Calculated properties

compound & symmetry & system & functional & remark & result \\
\hline
MgZnO2 & Pmc21 & substitutional ruthenium on the magnesium site, ordered phase of the alloy, optimal growth conditions for incorporation, chemical potentials of 0 eV (Ru) and -4.15 eV (Mg) relative to their elemental references & r2SCAN with HSE06 band edges & the host itself is unstable; the chemical potentials are unsure; the defect may not keep this charge in a larger cell; an unsure finite-size correction; not checked against measurements & defect formation energy at the valence band maximum (q = +4) -1.93 eV \\
reaction Ni(tmeda)* → Ni(CH3N(CH2)CH2CH2N(CH3)CH3)* + H* on Al-terminated NiAl(100) & - & tmeda: tetramethylethylenediamine & r2SCAN+rVV10//rev-vdW-DF2 & this method puts whole depositions too far uphill & ΔEr (each adsorbed species calculated separately) -0.84 eV \\
oxidative attack of H2O2 on the Si–Si bond of SiF3–SiH2F (a cluster representing silicon) in water & - & 3 extra explicit H2O, [etchant] = 1 M, multistep oxidation pathway & DLPNO-CCSD(T)/CBS//B3LYP-D4 plus ωB97M-V/SMD solvation & this method missed its lab check & Gibbs free energy of the reactant complex relative to the separated reactants at 25 °C 21.3 kJ/mol; G_rel of the 1st TS (forming Si–O bond, 25 °C, zero at separated reactants) 27.4 kJ/mol; G(INT1) − G(separated reactants) at 25 °C with the bond intact 18.8 kJ/mol; relative free energy of the second transition structure (H transfer) at 25 °C, with the sum of the isolated reactants set to zero 29.2 kJ/mol; ΔG(Int2) relative to separated reactants at 25 °C, with the bond still whole 29.7 kJ/mol; Gibbs energy of the third transition state relative to the separated reactants (2 Si-O bonds form, Si-Si breaks, O-O breaks and H transfer, 25 °C) 44.1 kJ/mol \\
Si2N2O & Cmc21 & Co on Si's site, charge -1, spin 2, about C1 symmetry, nucleus: Si with 1 O at 1.63 Å and 3 N at 1.68 to 1.73 Å, 3.01 Å from the atom with the most spin & HSE06 & the isotropic part lacks core polarization & ²⁹Si HFC Axx (principal value of smallest magnitude) 1.43 MHz; ²⁹Si A-tensor principal component of second-largest magnitude 2.33 MHz; largest-magnitude principal component of A(²⁹Si) 2.57 MHz \\
amorphous InGaZnO4 of low density (5.24 g/cm³) & - & O atom (neighbours Zn at 1.92 Å (which has 4 O), In at 2.07 Å (4 O), In at 2.12 Å (4 O); 1.87 Å from the defect) at an O vacancy (charge +2; the missing O was bonded to 1 In, 1 Ga and 1 Zn; nearest metals Zn at 1.8 Å, In at 2.3 Å, Ga at 2.5 Å, Ga at 3.5 Å and In at 4.0 Å), 1 eV broadening, energy scale calibrated to ZnO's measured peak & r2SCAN with a full core hole & not checked against measurements; a learned potential made the glass; includes a lasting rearrangement of the glass & σ_peak (O K-edge absorption, 1st of 3 peaks) 1.13 Mb; O K-edge XAS peak cross-section (peak 2 of 3) 0.80 Mb; oxygen K-edge X-ray absorption cross section at peak 3 of 3 0.47 Mb \\
Hf0.5Zr0.5O2 (polar orthorhombic, No. 29) doped with Sc and V on 9.38% and 9.38% of the cation sites respectively & - & zero pressure, one Hf13Zr13Sc3V3O64 SQS & HSE06 on r2SCAN+rVV10 geometries & not checked against measurements & calculated E_gap (counting any defect levels) 3.05 eV \\
β-Si3N4(0001) covered with NH2 (6.0 nm⁻²) and NH (6.0 nm⁻²) & - & band of the symmetric C-H stretch of CH3 bonded to N (2 modes per cell) at the reacting site after the step N-Hf(NH2)(NMe2)2* + NH3 → N-Hf(NH2)2(NMe2)* + HNMe2 (earlier: Hf(NMe2)4 binds at N-H and loses NMe2 as HNMe2, then NH3 replaces the grafted group's NMe2 with NH2, releasing HNMe2), in-plane cell area of 1.5 nm² & r2SCAN+rVV10 & the product may have lower forms & ⟨d⟩ of the stretching bonds 1.104 Å; Cartesian force constant of the bonded pair projected onto the bond axis 26.5 eV/Å² \\
reaction Ni(CH2CHCH2)(Cp)* + H* → Ni(Cp)* + CH3CHCH2* on Al-terminated Ni2Al3(10-11) & - & - & harmonic transition-state theory on optB88-vdW//rev-vdW-DF2 & the same calculation in rev-vdW-DF2 missed its lab check on barriers; only an estimate, as no saddle converged & log10(kf/s⁻¹) at 200 °C, per site at unit coverages 0.4; log10(kf/s⁻¹) at 300 °C, per site at unit coverages 2.6; log10(kf/s⁻¹) at 400 °C, per site at unit coverages 4.1; log10 of the reverse rate coefficient in s⁻¹ per surface site at 300 °C, for unit coverages of the reacting species -25.8 \\